Ru(0001)-(2×2) with 0.25 ML of O in hcp sites, Hf atom (bonded to 4 O, and to O of the surface) of intact adsorbed Hf(OtBu)4, coverage = 0.57/nm2 / RPBE ΔSCF on r2SCAN+rVV10 geometries (remark: its lab check passed, but had no case like this; its calibration, in a metal, may not carry over; a bond of the surface opens; less sure for a transition metal in a compound) / Hf 4f7/2 core-level binding energy (CLBE, Fermi-level reference, aligned to one measured peak): 15.64 eV
amorphous In-Ga-Zn-O (In:Ga:Zn = 10:1:1), 6 Ga atoms, defect-free, melt-quenched sample 5 / HSE06 on r2SCAN geometries (remark: such values missed their lab check; a learned potential made the glass) / mean absolute ⁷¹Ga NQCC (C_Q) over all Ga nuclei: 16.9 MHz / mean absolute ⁷¹Ga C_Q of the 5 GaO4 sites: 16.8 MHz
the gas-phase abstraction Rh(EtCp)(CO)2 + F → Rh(cyclo[C(CHCH3)CHCHCHCH])(CO)2 + HF / collision theory for hard spheres 5 Å across (remark: not checked against measurements; no saddle was found, and the real rate may be far lower) / log10 rate constant (upper bound, cm3 molecule-1 s-1, 100 °C, high-P limit): -9.3 / log10 rate constant (upper bound, cm3 molecule-1 s-1, 200 °C, high-P limit): -9.2 / log10 rate constant (upper bound, cm3 molecule-1 s-1, 300 °C, high-P limit): -9.2 / log10 rate constant (upper bound, cm3 molecule-1 s-1, 400 °C, high-P limit): -9.2
wet-etch step in which aqueous OH⁻ breaks the In-P bond of the InP cluster model In(OH)2(H2O)-PH2, hydrolysis, 1 extra explicit water, 1 M etchant / ωB97M-V/SMD//B3LYP-D4 (remark: this method missed its lab check; includes the metal's uptake of water; the metal may hold too few waters; with so few waters the separated reactants lie too high, so the etchant seems too reactive) / ΔG(separated reactants → reactant complex) at 25 °C: -53.3 kJ/mol / relative Gibbs free energy of TS1 vs. separated reactants (In–P cleavage, 25 °C): 51.0 kJ/mol / Gibbs energy of the intermediate relative to the separated reactants, with the bond broken and no new group other than water on the metal, 25 °C: 40.8 kJ/mol / G_rel of the 2nd TS (H transfer, 25 °C, reference: reactants at infinite separation): 44.5 kJ/mol / Gibbs energy ΔG of the post-reactive complex relative to the reactants at infinite separation (25 °C): -26.6 kJ/mol